First-principles data

formula  space group  case  functional  remark  result
ZrSnPt₃Se₁₀  P3m1, No. 156  -  vdW-DF-C09  doubtful: it includes the strain energy of another functional's geometry  formation energy -0.54 eV per atom
Co₂PdSiO₄  Fmm2, No. 42  -  mBEEF  -  formation energy -1.49 eV per atom
CrN  I4/mmm  -2% biaxial strain in the (110) plane  PET-OMat-S (machine-learned potential)  -  energy relative to the unstrained cell 13.04 meV/atom; mean in-plane stress, positive in tension -13.02 GPa
CsCl-type IrAl  -  +1% uniaxial strain along [110]  r²SCAN  -  energy relative to the unstrained cell 1.479 meV/atom; uniaxial stress, positive in tension 3.449 GPa
RbMnBi  P4/nmm, No. 129  -  HSE  -  calculated band gap 1.11 eV
rock-salt TaC  Fm3̄m, No. 225  -3.6% biaxial strain in the (111) plane, other dimensions held  HSE12  -  density of states within about 0.2 eV of the Fermi level 0.223 states/eV per atom; mean Fermi velocity 13.04 10⁵ m/s; energy relative to the unstrained cell 82.58 meV/atom; mean in-plane stress, positive in tension -36.30 GPa
ReF₆  P3̄1m, No. 162  -  r²SCAN+D3(BJ)  -  calculated band gap 0.00 eV
cubic perovskite RbCaH₃  -  +0.8% biaxial strain in the (001) plane  HSE03  doubtful  hole mass (harmonic mean over directions) 1.863 m_e